Calculated properties

Crystal & Symmetry & Theory & Theoretical minimum direct band gap [eV] & Directionally averaged hole effective mass (harmonic mean) [m₀] \\
\hline
trigonal CaCu$_{2}$Se$_{2}$ & P$\bar{3}$m1, trigonal & HSE12s & 2.098 & 0.343 \\